Calculated properties

geikielite (MgTiO3), substitutional Ag impurity at the Mg site, on 1 of 8 sublattice sites; r2SCAN+D3(BJ); net spin magnetisation per cell: 1 μ_B; maximum atom-resolved spin moment: 0.446 μ_B
rhombohedral Mg2PbMnO6 (R3), substitutional Li impurity at the Mg site (site 1 of 2), on 1 of 8 sublattice sites; GGA-PBEsol; net spin magnetisation per cell: 11 μ_B; maximum atom-resolved spin moment: 2.436 μ_B
monoclinic K4HClBr2 (P2/m), substitutional O impurity at the Cl site, on 1 of 4 sublattice sites; r2SCAN+D4; net spin magnetisation per cell: 1 μ_B
cubic La2Zr2O7 (Fd-3m), substitutional Zn impurity at the Zr site, on 1 of 8 sublattice sites; r²SCAN; net spin magnetisation per cell: 2 μ_B; maximum atom-resolved spin moment: 0.272 μ_B
zinc-blende ZnS, substitutional Sc impurity at the Zn site, on 1 of 27 sublattice sites; DFT-LDA (remark: doubtful: the moment doesn't fit the electron count, so bands are partly filled on this k-mesh); net spin magnetisation per cell: 0.750 μ_B; maximum atom-resolved spin moment: 0.413 μ_B
MgCd2Zn4O7 (Cm), neutral Cd vacancy (site 2 of 2), 42-atom cell; BEEF-vdW; net spin magnetisation per cell: 2 μ_B; maximum atom-resolved spin moment: 0.093 μ_B
monoclinic V2O5 (C2/m), substitutional Cl impurity at the O site (3-fold site), on 1 of 20 sublattice sites; MS-B86bl; net spin magnetisation per cell: 1 μ_B; maximum atom-resolved spin moment: 0.662 μ_B
InAl2NAs2 (I-4m2), neutral N vacancy, 30-atom cell; GGA-PBEsol (remark: doubtful); net spin magnetisation per cell: 0.247 μ_B; maximum atom-resolved spin moment: 0.014 μ_B